CsSb2 in C2/m, no. 12 was studied in r²SCAN+rVV10, where its main component Vzz of the antimony EFG tensor equals -52.62 10²¹ V/m², its antimony quadrupole asymmetry parameter equals 0.17 and its highest zero-field quadrupole resonance frequency of antimony-121 equals 206.03 MHz. Within r²SCAN+rVV10, ZnBa2Sb2 in Ibam, no. 72 is found to have a main component Vzz of the antimony EFG tensor of -14.88 10²¹ V/m², an antimony quadrupole asymmetry parameter of 0.13 and a highest zero-field quadrupole resonance frequency of antimony-121 of 58.39 MHz.